BeCu2GeS4 (space group I-42m, #121), at 300 K by DFT-r2SCAN -> median free path (heat carriers) 130 nm, median speed (heat carriers) 2.9 km/s, median lifetime (heat carriers) 43 ps